Simulation summary

Q: What does r²SCAN+rVV10 give for KSr2AcSe4 (P2/m)?
A: The m_e* (DOS) is 0.67 m₀, the N_C (300 K) is 1.4e+19 cm^-3, the energy difference between the first and second conduction bands is 1.42 eV, the hole effective mass m_p* is 1.1 m₀, the m*_DOS,h is 1.4 m₀ and the N_V (300 K) is 4.2e+19 cm^-3.

Task: estimate the r²SCAN+rVV10 result for C6H4Cl2N2O2 (P21/c).
Answer: m_e* (DOS) 5.7 m₀, N_C (300 K) 3.4e+20 cm^-3, energy difference between the first and second conduction bands 0.00 eV, hole effective mass m_p* 11 m₀, m*_DOS,h 11 m₀ and N_V (300 K) 8.9e+20 cm^-3

Task: estimate the r²SCAN result for triclinic Rb2Np3O14Te2 (P-1, No. 2).
Answer: m_e* (DOS) 12 m₀, N_C (300 K) 1.1e+21 cm^-3, spacing of the two lowest conduction bands in the spin channel of the CBM 0.01 eV, m*_DOS,h 22 m₀, N_V (300 K) 2.6e+21 cm^-3 and energy separation to the next valence band of the same spin 0.08 eV

Q: What does r²SCAN give for HgRhTeO6 (C2/c)?
A: The m_e* (DOS) is 2.9 m₀, the N_C (300 K) is 1.2e+20 cm^-3, the spacing of the two lowest conduction bands in the spin channel of the CBM is 0.00 eV, the energy of the opposite-spin conduction band minimum above the CBM is 0.94 eV, the hole effective mass m_p* is 1.4 m₀ and the m*_DOS,h is 2.2 m₀.

Task: estimate the r²SCAN result for triclinic Na2LiP3O9·4H2O (P-1, No. 2).
Answer: m_e* (DOS) 0.56 m₀, N_C (300 K) 1e+19 cm^-3, energy difference between the first and second conduction bands 1.59 eV, hole effective mass m_p* 37 m₀, m*_DOS,h 15 m₀ and N_V (300 K) 1.4e+21 cm^-3

Q: What does r²SCAN give for rhombohedral In4B6O15 (R3, No. 146)?
A: The m_e* (DOS) is 0.55 m₀, the N_C (300 K) is 1e+19 cm^-3, the energy difference between the first and second conduction bands is 2.04 eV, the hole effective mass m_p* is 3.8 m₀, the m*_DOS,h is 5.5 m₀ and the N_V (300 K) is 3.2e+20 cm^-3.

Q: What does r²SCAN give for tetragonal ReCs3H8 (I-42m, No. 121)?
A: The m_e* (DOS) is 3.4 m₀, the N_C (300 K) is 1.5e+20 cm^-3, the energy difference between the first and second conduction bands is 0.06 eV, the hole effective mass m_p* is 10 m₀, the m*_DOS,h is 7.8 m₀ and the N_V (300 K) is 5.5e+20 cm^-3.

Task: estimate the r²SCAN result for CeOS (P4/nmm).
Answer: m_e* (DOS) 9.3 m₀, N_C (300 K) 7.1e+20 cm^-3, energy difference between the first and second conduction bands 0.04 eV, hole effective mass m_p* 0.54 m₀, m*_DOS,h 0.86 m₀ and N_V (300 K) 2e+19 cm^-3

Task: estimate the r²SCAN result for rhombohedral Ca4N2ClF (R-3m, No. 166).
Answer: m_e* (DOS) 0.72 m₀, N_C (300 K) 1.5e+19 cm^-3, energy difference between the first and second conduction bands 0.75 eV, hole effective mass m_p* 6.0 m₀, m*_DOS,h 30 m₀ and N_V (300 K) 4.1e+21 cm^-3

Task: estimate the r²SCAN+rVV10 result for monoclinic Mg3K2Br8 (C2/m, No. 12).
Answer: m_e* (DOS) 0.35 m₀, N_C (300 K) 5.2e+18 cm^-3, energy difference between the first and second conduction bands 1.41 eV, hole effective mass m_p* 4.7 m₀, m*_DOS,h 11 m₀ and N_V (300 K) 9.7e+20 cm^-3

Task: estimate the r²SCAN+U+rVV10 result for rhombohedral TiNa6I8 (R-3m, No. 166).
Answer: m_e* (DOS) 3.8 m₀, N_C (300 K) 1.8e+20 cm^-3, spacing of the two lowest conduction bands in the spin channel of the CBM 0.62 eV, energy of the opposite-spin conduction band minimum above the CBM 0.81 eV, hole effective mass m_p* 14 m₀ and m*_DOS,h 7.7 m₀

Task: estimate the r²SCAN result for trigonal AgCsSiF6 (P312, No. 149).
Answer: m_e* (DOS) 0.69 m₀, N_C (300 K) 1.4e+19 cm^-3, energy difference between the first and second conduction bands 3.12 eV, hole effective mass m_p* 29 m₀, m*_DOS,h 30 m₀ and N_V (300 K) 4.2e+21 cm^-3

Task: estimate the r²SCAN+U result for trigonal NiBa3Sb2O9 (P-3m1, No. 164).
Answer: m_e* (DOS) 0.24 m₀, N_C (300 K) 3e+18 cm^-3, spacing of the two lowest conduction bands in the spin channel of the CBM 2.04 eV, hole effective mass m_p* 2.4 m₀, m*_DOS,h 5.6 m₀ and N_V (300 K) 3.3e+20 cm^-3

Task: estimate the r²SCAN+rVV10 result for monoclinic C7H6N4 (P21/c, No. 14).
Answer: m_e* (DOS) 5.0 m₀, N_C (300 K) 2.8e+20 cm^-3, energy difference between the first and second conduction bands 0.00 eV, hole effective mass m_p* 3.7 m₀, m*_DOS,h 7.1 m₀ and N_V (300 K) 4.8e+20 cm^-3

Task: estimate the r²SCAN+rVV10 result for tetragonal Rb2CsSbSe4 (I-4, No. 82).
Answer: m_e* (DOS) 1.1 m₀, N_C (300 K) 2.9e+19 cm^-3, energy difference between the first and second conduction bands 1.62 eV, hole effective mass m_p* 2.2 m₀, m*_DOS,h 5.2 m₀ and N_V (300 K) 3e+20 cm^-3

Q: What does r²SCAN give for cubic Li6HO5P (F-43m, No. 216)?
A: The m_e* (DOS) is 5.1 m₀, the N_C (300 K) is 2.9e+20 cm^-3, the energy difference between the first and second conduction bands is 0.67 eV, the hole effective mass m_p* is 10 m₀, the m*_DOS,h is 13 m₀ and the N_V (300 K) is 1.2e+21 cm^-3.